Calculated properties

PET-OMat-S (machine-learned potential) run on Ti2CN (R3m) finished: formation energy = -0.9 eV/atom
PET-OMAD-S (machine-learned potential) run on scandium copper silicide ScCu2Si2 (I4/mmm) finished: bulk modulus B_0 = 123 GPa